First-principles data

r²SCAN gives NbTiO4 (P21, No. 4) a calculated band gap of 0.00 eV.
HSE06@PBE predicts that ordered Ba0.5Sr0.5ZrO3 (Cmcm, No. 63) (biaxially strained by -1.6% in the (001) plane) has a calculated band gap of 5.22 eV.